* Y₂Mn₂CoCuGe₄ [C222, no. 21]: HISS magnetization M 0.99 μ_B/atom